{"compound": "a-InGaZnO₄ (cooling rate 270 K/ps)", "system": "Zn atom (bonded to 4 O; 3.94 Å from the defect) at an O vacancy (charge 0; the missing O was bonded to 2 Ga and 1 Zn; nearest metals Zn at 1.6 Å, Ga at 1.8 Å, Ga at 1.8 Å, Zn at 3.2 Å and In at 3.4 Å)", "method": "HSE06 on r2SCAN geometries", "remark": "such values missed their lab check; a learned potential made the glass", "quadrupole coupling C_Q of ⁶⁷Zn [MHz]": -19.6}